1. adsorbed HCl on clean anatase-TiO2(001), molecularly adsorbed at 0.78 per nm²: rev-vdW-DF2//r2SCAN+rVV10 (remark: not checked against measurements; the real surface's reconstruction is left out; at best metastable, as a reacted form is lower in r2SCAN+rVV10; a bond of the surface opens) adsorption energy, defined as E(adsorbate/surface) − E(surface) − E(free adsorbate) -0.36 eV
2. N2O adsorption on OH- and H-covered Si(100)-2×1, one OH and one H per dimer, all OH on the same side of the row, molecularly adsorbed at 0.85 per nm²: rev-vdW-DF2//r2SCAN+rVV10 (remark: not checked against measurements; at best metastable, as a reacted form is lower in r2SCAN+rVV10) adsorption energy, defined as E(adsorbate/surface) − E(surface) − E(free adsorbate) -0.24 eV
3. SiPh(OMe)3 adsorbed on amorphous SiO2 with 2.1 OSiMe3 and 2.1 OH per nm², molecularly adsorbed at 0.69 per nm²: HSE06-D3//r2SCAN+rVV10 (remark: not checked against measurements; distant slab atoms move, so it may depend on the cell's size; one small patch, and a learned potential made the glass; the surface is metastable, as it has a lower form) adsorption energy, defined as E(adsorbate/surface) − E(surface) − E(free adsorbate) -0.97 eV
4. GeH4 on Ge(100)-(2×1) with each dimer atom capped by a single Cl, molecularly adsorbed at 0.78 per nm²: rev-vdW-DF2//r2SCAN+rVV10 (remark: not checked against measurements) adsorption energy, defined as E(adsorbate/surface) − E(surface) − E(free adsorbate) -0.12 eV
5. Al(acac)(CH3)2 adsorbed on Mo(110), acac: acetylacetonate: RPBE//rev-vdW-DF2 (remark: the same calculation in rev-vdW-DF2 missed its lab check; some starts fell apart, so it may be short-lived) energy of adsorption (negative = exothermic) -0.46 eV, formation energy taking Al(s), CH4(g), H2O(g) and H2(g) as the reference states 5.33 eV
6. SiHCl3(ads) on bare monoclinic-phase ZrO2(-111), molecularly adsorbed at 0.75 per nm²: r2SCAN+rVV10 (remark: not checked against measurements; at best metastable, as a reacted form is lower in r2SCAN+rVV10) adsorption energy, defined as E(adsorbate/surface) − E(surface) − E(free adsorbate) -1.54 eV
7. SiMe4 adsorbed on bare α-Al2O3(0001), molecularly adsorbed at 0.73 per nm²: ωB97M-V//r2SCAN+rVV10 (remark: not checked against measurements) adsorption energy, defined as E(adsorbate/surface) − E(surface) − E(free adsorbate) -0.80 eV
8. H2(ads) on freestanding ML-MoS2, molecularly adsorbed at 0.72 per nm²: r2SCAN+rVV10 (remark: not checked against measurements) adsorption energy, defined as E(adsorbate/surface) − E(surface) − E(free adsorbate) -0.03 eV
9. SiMe3Cl adsorbed on GaN(0001), with NH2 on three in four of the top Ga atoms and NH3 on the rest, molecularly adsorbed at 0.95 per nm²: r2SCAN+rVV10 (remark: not checked against measurements; the slab has an unscreened polarization field) adsorption energy, defined as E(adsorbate/surface) − E(surface) − E(free adsorbate) -0.44 eV
10. Al(acac)(CH3)2 adsorbed on Al/Sc-terminated Al3Sc(111), acac: acetylacetonate: rev-vdW-DF2 (remark: this method missed its lab check) energy of adsorption (negative = exothermic) -1.51 eV, formation energy taking Al(s), CH4(g), H2O(g) and H2(g) as the reference states 3.16 eV
11. AlMe2Cl adsorbed on fluorinated wurtzite ZnO(10-10), with 11.9 F per nm², molecularly adsorbed at 0.75 per nm²: RPA+rSE@PBEsol//r2SCAN+rVV10 (remark: not checked against measurements; counts from the monomer, though the vapour can be largely dimers; the surface is metastable, as it has a lower form; at best metastable, as a reacted form is lower in r2SCAN+rVV10; a bond of the surface opens) adsorption energy, defined as E(adsorbate/surface) − E(surface) − E(free adsorbate) -1.87 eV
12. AlMe2(OiPr) adsorbed on bare Cu(111), coverage 0.67 per nm², intact: vdW-DF2 (remark: the same calculation in r2SCAN+rVV10 missed its lab check; counts from the monomer, though the vapour can be largely dimers) adsorption energy, defined as E(adsorbate/surface) − E(surface) − E(free adsorbate) -0.66 eV